Computed values

compound, space group, system, theory, result
Mg₂SnSiN₄, #82, "-3% biaxial strain in the (001) plane, other dimensions held", HSE06@PBE, calculated smallest direct gap 4.045 eV
Zr₂CN, #123, -, PET-OMAD-S (machine-learned potential), energy relative to the R-3m order 4.211 meV/atom
CdZnSeTe, #156, -, HSEsol, calculated smallest direct gap 1.383 eV
Y₄AsO₄Cl, #10, "+1% uniaxial strain along [010], other dimensions held", RPBE, calculated band gap 1.13 eV